Simulation summary

Calculations on Sn₂Ge₃SeTe₄ (space group #160) with rev-vdW-DF2 yield an atomic volume of 30 Å³ per atom. Calculations on Sn₈AuAg (space group #21) ((100) biaxial strain, ε = +2%) with PET-OMat-S (machine-learned potential) yield an atomic volume of 27 Å³ per atom. Calculations on NiIr₄Si₂ (space group #166) with r2SCAN yield an atomic volume of 14 Å³ per atom. With rVV10, we obtain for Sc3BiSeTe5 (space group Cm) (-1% biaxial strain in the (100) plane) an atomic volume of 31 Å³ per atom. Calculations on TiBaLi₂O₄ (space group #121) with HSE06 yield an atomic volume of 13 Å³ per atom. Calculations on CdMgO₂ (space group #166) ((0001) biaxial strain, ε = +2%) with r2SCAN yield an atomic volume of 12 Å³ per atom. Calculations on VHfB₂ (space group #38) with rev-vdW-DF2 yield an atomic volume of 11 Å³ per atom. Calculations on Ga₃RuSc₃Ge₂ (space group #189) with PBEsol yield an atomic volume of 17 Å³ per atom. With mBEEF, we obtain for AgIrHfSc (space group #216) an atomic volume of 18 Å³ per atom. Calculations on Al₅As₂P₃ (space group #160) ((0001) biaxial strain, ε = -1.5%) with PBEsol yield an atomic volume of 21 Å³ per atom. With LDA, we obtain for FeMnCo₂Sc₂Ge₄ (space group #21) (remark: not the ground state; doubtful) an atomic volume of 14 Å³ per atom. Calculations on As₃S₃O₂ (space group #139) with HSE06+D3(BJ) yield an atomic volume of 15 Å³ per atom. Calculations on Zn₃Mg₂O₅ (space group #166) with PBEsol yield an atomic volume of 10 Å³ per atom. Calculations on AgScY₂ (space group #99) with PET-OMat-S (machine-learned potential) yield an atomic volume of 26 Å³ per atom. With MACE-MPA-0 (machine-learned potential), we obtain for FeCrW₂ (space group #225) an atomic volume of 14 Å³ per atom. With rMS-RPBEl, we obtain for In₃NPAs (space group #156) an atomic volume of 24 Å³ per atom.